GGA-PBE run on rhombohedral ordered CdSn0.5Ge0.5O3 [R3], neutral tin vacancy (V_Sn), 40-atom supercell finished: net μ_spin per cell = 3.949 μB, largest local spin magnetic moment μ_spin = 0.317 μB
r²SCAN run on hafnium diselenide, neutral selenium vacancy (V_Se) in a sheet, 36-atom supercell (remark: doubtful) finished: net μ_spin per cell = 0.500 μB, largest local spin magnetic moment μ_spin = 0.026 μB
vdW-DF run on rhombohedral manganese(II) selenide [R-3m], antimony-on-manganese substitution (Sb_Mn), substituted fraction x = 1/14 (remark: doubtful: the moment doesn't fit the electron count, so bands are partly filled on this k-mesh) finished: net μ_spin per cell = 4.165 μB, largest local spin magnetic moment μ_spin = 4.289 μB
GGA-PBE run on rhombohedral Ge2N4Sn [R3m], aluminum-on-germanium substitution (Al_Ge) (4-fold site), substituted fraction x = 1/8 finished: net μ_spin per cell = 0.998 μB, largest local spin magnetic moment μ_spin = 0.110 μB
rev-vdW-DF2 run on trigonal ordered Ti0.5Zr0.5S1.5Se0.5 [P3m1], vanadium-on-zirconium substitution, substituted fraction x = 1/4 finished: net μ_spin per cell = 0.956 μB, largest local spin magnetic moment μ_spin = 0.843 μB
r²SCAN run on HfZrO4 [Pban], In substituting for Hf, 1 in 4 finished: net μ_spin per cell = 1 μB, largest local spin magnetic moment μ_spin = 0.070 μB
LDA run on tetragonal ordered Hf0.25Zr0.5Ti0.25O2 [I-4], neutral titanium vacancy (V_Ti), 48-atom supercell finished: net μ_spin per cell = 3.999 μB, largest local spin magnetic moment μ_spin = 0.463 μB
GGA-PBE run on Ba3SrNb2O9 [P-3m1], Ge substituting for Nb, 1 in 4 finished: net μ_spin per cell = 0.973 μB, largest local spin magnetic moment μ_spin = 0.191 μB
GGA-PBEsol run on triclinic ordered Ga0.5Al0.5As [P1], neutral gallium vacancy (V_Ga) (site 3 of 3), 36-atom supercell (remark: doubtful) finished: net μ_spin per cell = 0.262 μB, largest local spin magnetic moment μ_spin = 0.036 μB
GGA-PBEsol run on alpha-CdSO4 [Pmn21], neutral Cd vacancy, 24-atom cell finished: net μ_spin per cell = 2 μB, largest local spin magnetic moment μ_spin = 0.244 μB
GGA-PBEsol run on Ba3ZrSnO7 [I4mm], neutral Ba vacancy (site 1 of 3), 24-atom cell finished: net μ_spin per cell = 2 μB, largest local spin magnetic moment μ_spin = 0.282 μB
LDA run on InGaZnO4 [R3m], neutral Zn-on-Ga antisite, 28-atom cell (remark: doubtful) finished: net μ_spin per cell = 0.912 μB